{"compound": "YCuSnS₃", "space_group": "Pnma, #62", "method": "r2SCAN", "number of 4d electrons per yttrium atom in filled states": 1.8, "number of 3d electrons per copper atom in filled states": 9.7, "Cu 3d-band center vs. VBM (occupied states) [eV]": -2.04, "number of 5s electrons per tin atom in filled states": 1.9, "Sn 5s-band center vs. VBM (occupied states) [eV]": -5.60, "number of 5p electrons per tin atom in filled states": 1.6}
{"compound": "ZnHf(SO4)3", "space_group": "R3c", "method": "r2SCAN", "theoretical direct band gap [eV]": 5.40, "theoretical SOC-corrected band gap [eV]": 5.32}